Simulation summary

hexagonal gallium nitride, Nᵢ–Ge_Ga pair, charge +1, spin 1/2, about C1 symmetry, nucleus: Ga with 4 N at 1.91 to 1.94 Å, 2.64 Å from the atom with the most spin by DD-PBE0 on HSE06 geometries (remark: the isotropic part lacks core polarization) => isotropic hyperfine parameter a(⁶⁹Ga) 78.9 MHz, ⁶⁹Ga anisotropic hyperfine parameter b (A∥ = a + 2b) 12.9 MHz